DFT results

MnGeO₃ (#161) by GGA-PBEsol -> mass density 5.865 g/cm³, avg. NN distance rNN 1.920 Å, unit cell dimension a 5.128 Å, c 13.10 Å, mean Ge-site bond distance (CN = 6) 1.932 Å [expt.: MnGeO3 (orthopyroxene, Pbca): density = 4.777 g/cm³ (calculated from lattice constants, X-ray diffraction)]
CuAuGa₂Se₄ (#82) by r²SCAN -> mass density 6.418 g/cm³, avg. NN distance rNN 2.446 Å, unit cell dimension a 5.750 Å, c 11.21 Å, mean Au-site bond distance (CN = 4) 2.587 Å
CdSn₅O₆ (#99) by r²SCAN+D3(BJ) -> mass density 6.484 g/cm³, avg. NN distance rNN 2.203 Å, unit cell dimension a 3.820 Å, c 14.07 Å, mean Cd-site bond distance (CN = 4) 2.202 Å
MnCd₂Al (#225) by GGA-PBEsol -> mass density 7.347 g/cm³